Calculated properties

Cd3Pb2Se5 (Imm2, #44), on the lattice of Cd3Hg2Se5 / HSE06 / average distance from each atom to its closest neighbor: 2.637 Å / average of the 4 shortest interatomic distances from the Pb site: 2.884 Å